Q: What does ωB97M-V//ωB97X-D3(BJ) (ωB97X-V for some structures) give for the gas-phase oxidative addition Ru(cymene) + HI → RuH(cymene)I (cymene: p-cymene) (remark: this method missed its lab check on transition metals' reaction enthalpies)?
A: The reaction enthalpy at 298 K is -269.9 kJ/mol, the Gibbs energy of reaction at 100 °C and 1 bar is -209.5 kJ/mol, the Gibbs energy of reaction at 200 °C and 1 bar is -192.6 kJ/mol, the Gibbs energy of reaction at 300 °C and 1 bar is -175.7 kJ/mol and the Gibbs energy of reaction at 400 °C and 1 bar is -158.8 kJ/mol.

Task: estimate the PW6B95-D3(BJ)//ωB97X-D3(BJ) result for the reaction AlCl3(g) + Si2H6(g) → Al(SiH3)Cl2(g) + SiH3Cl(g) (remark: not checked against measurements).
Answer: reaction enthalpy at 298 K 50.2 kJ/mol

Q: What does CCSD(T)//ωB97X-D3(BJ) give for the gas-phase ligand exchange ZrCl4 + AlH(CH3)2 → ZrHCl3 + Al(CH3)2Cl (remark: not checked against measurements)?
A: The reaction enthalpy at 298 K is 28.9 kJ/mol.

Q: What does rev-vdW-DF2//PBE0-D3(BJ) give for the gas-phase reaction cyclo[CH2CH2CH2CHCH] → CpH + H2 (remark: not checked against measurements)?
A: The reaction enthalpy at 298 K is 85.1 kJ/mol.

Task: estimate the rev-vdW-DF2//PBE0-D3(BJ) result for the gas-phase reaction NHNH → NHN + H (remark: not checked against measurements).
Answer: reaction enthalpy at 298 K 259.5 kJ/mol

Q: What does CCSD(T)//PBE0-D3(BJ) give for the gas-phase reaction VF4 + H2O → VF3(OH) + HF (remark: not checked against measurements)?
A: The reaction enthalpy at 298 K is 13.9 kJ/mol.

Q: What does r2SCAN-D4//PBE0-D3(BJ) give for the gas-phase reaction GaH2(NEtMe) → GaH + HNEtMe (remark: not checked against measurements)?
A: The reaction enthalpy at 298 K is 132.3 kJ/mol.

Q: What does PW6B95-D3(BJ)//ωB97X-D3(BJ) give for the gas-phase ligand exchange Rh(CH2CHCH2)(CO)2 + Zn(C2H5)2 → Rh(C2H5)(CO)2 + Zn(CH2CHCH2)(C2H5) (remark: not checked against measurements)?
A: The reaction enthalpy at 298 K is 92.5 kJ/mol.

Task: estimate the r2SCAN-D4//PBE0-D3(BJ) result for the gas-phase reaction Sc(Me-amd)3 → Sc(CH3NC(CH3)NCH2)(Me-amd) + HMe-amd (HMe-amd: N,N'-dimethylacetamidine, Me-amd: N,N'-dimethylacetamidinate) (remark: not checked against measurements).
Answer: reaction enthalpy at 298 K 284.6 kJ/mol

Task: estimate the ωB97M(2)//PBE0-D3(BJ) result for the gas-phase reaction Ta(OEt)5 + NH3 → Ta(NH2)(OEt)4 + EtOH (remark: not checked against measurements).
Answer: reaction enthalpy at 298 K 52.1 kJ/mol

Task: estimate the r2SCAN+rVV10//PBE0-D3(BJ) result for the gas-phase reaction SiCl3OC(CH3)(CHC(CH3)(O)) → SiCl3OC(CH3)(CHC(CH2)(O)) + H (remark: not checked against measurements).
Answer: reaction enthalpy at 298 K 363.3 kJ/mol

Q: What does ωB97M-V//PBE0-D3(BJ) give for the gas-phase reaction AlCl2(OMe) → AlHCl2 + HCHO (remark: not checked against measurements)?
A: The reaction enthalpy at 298 K is 211.6 kJ/mol, the Gibbs energy of reaction at 298 K and 1 bar is 169 kJ/mol, the Gibbs energy of reaction at 500 K and 1 bar is 138 kJ/mol and the Gibbs energy of reaction at 700 K and 1 bar is 107 kJ/mol.

Q: What does ωB97M-V//PBE0-D3(BJ) give for the gas-phase reaction AsBr3 + H2O → AsBr2(OH) + HBr (remark: not checked against measurements)?
A: The reaction enthalpy at 298 K is 26.1 kJ/mol, the Gibbs energy of reaction at 298 K and 1 bar is 24 kJ/mol, the Gibbs energy of reaction at 500 K and 1 bar is 22 kJ/mol and the Gibbs energy of reaction at 700 K and 1 bar is 20 kJ/mol.

Task: estimate the ωB97M-V//PBE0-D3(BJ) result for the gas-phase reaction TeH(OH) → Te + H2O (remark: not checked against measurements; spin-orbit coupling is treated only roughly).
Answer: reaction enthalpy at 298 K 28.5 kJ/mol, Gibbs energy of reaction at 298 K and 1 bar -1 kJ/mol, Gibbs energy of reaction at 500 K and 1 bar -21 kJ/mol and Gibbs energy of reaction at 700 K and 1 bar -41 kJ/mol

Q: What does PBE0-D3(BJ) give for the gas-phase reaction Ti(iBu)(NMe2)3 → TiH(NMe2)3 + Me2C=CH2 (remark: not checked against measurements)?
A: The reaction enthalpy at 298 K is 111.9 kJ/mol and the reaction entropy at 298 K and 1 bar is 173 J/(mol K).

Task: estimate the ωB97M-V//PBE0-D3(BJ) result for the gas-phase reaction TiCp(OMe)3 + H2O → Ti(OH)(OMe)3 + CpH (remark: not checked against measurements).
Answer: reaction enthalpy at 298 K 7.6 kJ/mol, Gibbs energy of reaction at 298 K and 1 bar -9 kJ/mol, Gibbs energy of reaction at 500 K and 1 bar -19 kJ/mol and Gibbs energy of reaction at 700 K and 1 bar -28 kJ/mol

Q: What does ωB97M(2)//PBE0-D3(BJ) give for the gas-phase reaction BH2(NHMe) → BH3 + HN=CH2 (remark: not checked against measurements)?
A: The reaction enthalpy at 298 K is 268.8 kJ/mol.

Task: estimate the ωB97M-V//ωB97X-D3(BJ) result for the gas-phase protolysis SiCl4 + CH3OH → SiCl3OCH3 + HCl.
Answer: reaction enthalpy at 298 K -30.8 kJ/mol, Gibbs energy of reaction at 100 °C and 1 bar -30.6 kJ/mol, Gibbs energy of reaction at 200 °C and 1 bar -30.2 kJ/mol, Gibbs energy of reaction at 300 °C and 1 bar -29.9 kJ/mol and Gibbs energy of reaction at 400 °C and 1 bar -29.5 kJ/mol

Q: What does r2SCAN-D4//ωB97X-D3(BJ) give for SiHCl3 + CF3 → SiCl3 + CHF3 (abstraction, gas phase)?
A: The reaction enthalpy at 298 K is -55.6 kJ/mol.

Task: estimate the PBE0-D3(BJ)//ωB97X-D3(BJ) result for the gas-phase protolysis MoO2Br2 + N2H4 → MoO2(NH2NH)Br + HBr (remark: the same calculation in ωB97M-V missed its lab check on transition metals' reaction enthalpies).
Answer: reaction enthalpy at 298 K 19.2 kJ/mol

Task: estimate the RPBE//PBE0-D3(BJ) result for the gas-phase reaction AlH2(dmap) → AlH(CH3N(CH3)CH2CH(CH2)O) + H2 (dmap: 1-dimethylamino-2-propoxide) (remark: not checked against measurements).
Answer: reaction enthalpy at 298 K 111.9 kJ/mol

Task: estimate the r2SCAN-D4//ωB97X-D3(BJ) result for the gas-phase abstraction Nb(CH3)3Cl2 + SiH3 → Nb(CH3)3Cl + SiH3Cl (remark: the same calculation in ωB97M-V missed its lab check on transition metals' reaction enthalpies).
Answer: reaction enthalpy at 298 K -52.4 kJ/mol

Task: estimate the r2SCAN-D4//ωB97X-D3(BJ) result for the gas-phase addition pathway from MoO2Cl2 + HCl to MoO(OH)Cl3 (remark: not checked against measurements).
Answer: reaction enthalpy at 298 K -2.9 kJ/mol

Task: estimate the ωB97M-V//ωB97X-D3(BJ) result for HfF4 + TiCl4 → HfClF3 + TiCl3F (gas-phase ligand exchange) (remark: not checked against measurements).
Answer: reaction enthalpy at 298 K -5.6 kJ/mol, Gibbs energy of reaction at 100 °C and 1 bar -14.4 kJ/mol, Gibbs energy of reaction at 200 °C and 1 bar -16.8 kJ/mol, Gibbs energy of reaction at 300 °C and 1 bar -19.1 kJ/mol and Gibbs energy of reaction at 400 °C and 1 bar -21.5 kJ/mol

Task: estimate the CCSD(T)//ωB97X-D3(BJ) result for the gas-phase reaction CH3CH2SH + Si(OCH3)(OSiH3)3 → Si(OH)(OSiH3)3 + CH3CH2SCH3 (second reactant: a molecular model of a methoxy group; surface modeled: silica) (remark: not checked against measurements).
Answer: reaction enthalpy at 298 K -47.0 kJ/mol

Q: What does ωB97M(2)//PBE0-D3(BJ) give for the gas-phase reaction CH3NCO → CH3 + NCO (remark: not checked against measurements)?
A: The reaction enthalpy at 298 K is 384.4 kJ/mol.

Q: What does CCSD(T)//PBE0-D3(BJ) give for the gas-phase reaction Ta(OEt)5 + SiH4 → TaH(OEt)4 + SiH3(OEt) (remark: not checked against measurements)?
A: The reaction enthalpy at 298 K is 55.4 kJ/mol.

Task: estimate the PBE0-D3(BJ) result for the gas-phase reaction Co(MeCp)(chd) + H2 → CoH(chd) + MeCpH (chd: 1,3-cyclohexadiene) (remark: not checked against measurements).
Answer: reaction enthalpy at 298 K 182.8 kJ/mol and reaction entropy at 298 K and 1 bar 96 J/(mol K)

Q: What does CCSD(T)//PBE0-D3(BJ) give for the gas-phase reaction HfEt(NMe2)3 → HfH(NMe2)3 + C2H4 (remark: not checked against measurements)?
A: The reaction enthalpy at 298 K is 111.8 kJ/mol.

Q: What does optB88-vdW//PBE0-D3(BJ) give for the gas-phase reaction Al(N(CH3)2)2(iPr-amd) → Al(N(CH3)2)(iPr-amd) + N(CH3)2 (iPr-amd: N,N'-diisopropylacetamidinate) (remark: not checked against measurements)?
A: The reaction enthalpy at 298 K is 374.5 kJ/mol.

Q: What does r2SCAN-D4//PBE0-D3(BJ) give for the gas-phase reaction NbH3Cp2 → NbH2(cyclo[CCHCHCHCH])Cp + H2 (remark: not checked against measurements)?
A: The reaction enthalpy at 298 K is 251.5 kJ/mol.

Q: What does PBE0-D3(BJ)//ωB97X-D3(BJ) give for the gas-phase reaction RuO4 + Si(OH)(NH2)3 → RuO3(OSi(NH2)3)(OH) (second reactant: a molecular model of a silanol on nitride; surface modeled: silicon nitride) (remark: not checked against measurements; a species has a lower, rearranged form)?
A: The reaction enthalpy at 298 K is 86.0 kJ/mol.